{"compound": "AuCuSn2 intermetallic", "space_group": "P-3m1, No. 164", "method": "PBEsol", "remark": "doubtful: the average over energy may be far from the value at the Fermi level itself, and can even change the other way", "mean density of states in a window of roughly ±0.4 eV centred on E_F [states/eV per atom]": 0.334}
{"compound": "W2MoS5Se", "system": "neutral antisite S on the W sublattice (SW) (next to 5 S and 1 Se) in a sheet, vs. pure elements, 27 atoms/cell", "method": "PBEsol", "remark": "doubtful: it includes the strain energy of another functional's geometry", "E_f [eV]": 5.47}